Task: estimate the harmonic transition-state theory on optB88-vdW//rev-vdW-DF2 result for the reaction Zn(N(CH3)2)(C2H5)* → Zn(C2H5)* + N(CH3)2* on Mo(110) (remark: the same calculation in rev-vdW-DF2 missed its lab check on barriers; only an estimate, as no saddle converged).
Answer: log10(k_1/s⁻¹), forward step, T = 200 °C 10.3, log10(k_1/s⁻¹), forward step, T = 300 °C 10.6, log10(k_1/s⁻¹), forward step, T = 400 °C 10.8, log10(k_rev/s⁻¹) at 300 °C, per site at unit coverages 7.0 and log10 of the reactive uptake coefficient per gas-surface collision at T = 300 °C 0.0

Q: What does r²SCAN+rVV10 give for the reaction N-AlCl2* + NH3 → N-AlCl(NH2)* + HCl (co-reactant's ligand exchange; following N-H* + AlCl3 → N-AlCl2* + HCl; the grafted Al is bonded to one N and two NH2 of the surface) on β-Si3N4(0001) with 6.0 NH2 and 6.0 NH per nm² (1.50 nm² cell)?
A: The zero-point correction to the activation barrier (from an intermediate) is -0.01 eV, the ZPE contribution to the saddle-point energy relative to the separated reactants is 0.07 eV, the zero-point energy correction to the adsorption energy before reaction is 0.07 eV and the ZPE correction to the reaction energy, separated reactants → separated products is -0.11 eV.

Q: What does DFT-HSE06 give for Zn on Si's site in alpha-quartz SiO2 (P3221) (in its lowest form at each charge) (remark: the supercell may bias an open shell's anisotropy; not checked against measurements)?
A: The defect level E(-1/-2) − E_v, hydrostatic strain with ΔV/V₀ = -1.5% is 3.204 eV, the defect level E(-1/-2) − E_v, hydrostatic strain with ΔV/V₀ = +1.5% is 3.198 eV, the ε(-1/-2) − E_VBM at -2% biaxial (001) strain is 3.225 eV, the (-1/-2) charge transition level above the VBM at -1% strain under uniaxial stress along [100], most favorable defect orientation is 3.201 eV and the (-1/-2) charge transition level above the VBM at +1% strain under uniaxial stress along [100], most favorable defect orientation is 3.179 eV.

Q: What does HSE06-D3//r²SCAN+rVV10 give for Ta(NtBu)(NEt2)3 adsorbed on amorphous Al2O3 with 7.2 OH per nm² (coverage 0.45 per nm², reacted: TaC16H41N4 (with H2 from the surface, on O)) (remark: not checked against measurements; one small patch, and a learned potential made the glass; the surface is metastable, as it has a lower form; other products may be lower)?
A: The energy change on reactive adsorption of the gas-phase molecule (negative if exothermic) is -2.16 eV.

Q: What does ωB97M-V//ωB97X-D3(BJ) give for dissociative ionization of gaseous SF4 into SF3 + F⁺ + 2 e⁻ by electron impact (remark: not checked against measurements)?
A: The thermochemical threshold E_th(0 K) is 21.49 eV.

Q: What does r²SCAN+rVV10 give for the reaction O-H* + HfCp(NMe2)3 → O-Hf(C5H5)(NMe2)2* + HNMe2 (HfCp(NMe2)3 = (cyclopentadienyl)tris(dimethylamido)hafnium) at a full inhibitor layer of ethanethiol (bound by EtSH + OH* → C2H5S* + H2O; 3.3 per nm²), less one molecule per cell, on a-HfO2 (6.7 OH/nm²) (A = 1.19 nm² per cell) (remark: not checked against measurements; a lower path may exist; one patch of a glass that a learned potential made)?
A: The transition-state energy relative to the separated reactants is 0.17 eV, the energy barrier with respect to the adsorbed state is 1.39 eV and the transition-state energy difference between the inhibited and uninhibited surfaces (inhibited − uninhibited, each at its best site) is 1.90 eV.

Task: estimate the HSE06 on r²SCAN geometries result for a Ga atom (bonded to 4 O; 3.35 Å from the defect) at an O vacancy (charge +2; the missing O was bonded to 1 Ga and 2 Zn; nearest metals Zn at 2.3 Å, Zn at 3.0 Å, Ga at 3.4 Å, Zn at 3.5 Å and Ga at 3.6 Å) in InGaZnO4 in the amorphous phase (remark: such values missed their lab check; a learned potential made the glass; includes a lasting rearrangement of the glass).
Answer: C_Q(⁷¹Ga) 8.7 MHz

Q: What does LAK on r²SCAN geometries give for an In atom (bonded to 6 O at 2.18 to 2.31 Å) in amorphous indium zinc oxide with an atomic In:Zn ratio of 1:3 (no defects, quench #1) (remark: such values missed their lab check, which had only other elements; a learned potential made the glass)?
A: The quadrupole coupling constant C_Q of ¹¹⁵In is 130 MHz.

Task: estimate the LAK on r²SCAN geometries result for an O atom (bonded to 2 In and 1 Zn; 2.57 Å from the defect) at interstitial H (charge -1; as a hydroxyl; nearest metals Zn at 2.4 Å, Zn at 2.5 Å, In at 2.8 Å, In at 2.9 Å and In at 2.9 Å) in amorphous multicomponent oxide with In, Ga and Zn cations in a mole ratio of 2:2:1 (remark: such values missed their lab check; a learned potential made the glass; metals trap two of the electrons, and in HSE06 such forms are almost never as stable as charge +1; includes a lasting rearrangement of the glass).
Answer: ¹⁷O quadrupole coupling C_Q (eQV_zz/h) 5.27 MHz

Q: What does optB88-vdW//rev-vdW-DF2 give for cyclo[CCCHCHCH] adsorbed on Al-terminated Al3Ta(110) (remark: the same calculation in rev-vdW-DF2 missed its lab check)?
A: The formation energy referenced to gas-phase CH4 and H2 is 6.20 eV.

Q: What does r²SCAN+rVV10 give for the reaction Ru(EtCp)2 → C14H17Ru* + H* (by C-H scission; Ru(EtCp)2 = bis(ethylcyclopentadienyl)ruthenium) at a full inhibitor layer of methanethiol (bound by MeSH → CH3S* + ½ H2; 6.3 per nm²), less one molecule per cell, on clean Ru(0001) (A = 1.57 nm² per cell)?
A: The q_Bader of the reacting Ru atom at the transition state is 0.15 e, the q_Bader of the reacting C atom at the transition state is -0.23 e and the q_Bader of the reacting H atom at the transition state is -0.05 e.

Task: estimate the PBE0-D3(BJ)/SMD//B3LYP-D4 result for Si-Si bond cleavage in Si(SiH3)2(OH)-SiH3 (a cluster model of silicon) by HF in aqueous solution (with 2 extra explicit water molecules and 1 M etchant, via an associative route other than the lowest route identified) (remark: this method missed its lab check).
Answer: Gibbs free energy barrier at 25 °C (largest rise from the reactants or any preceding minimum) 112.5 kJ mol⁻¹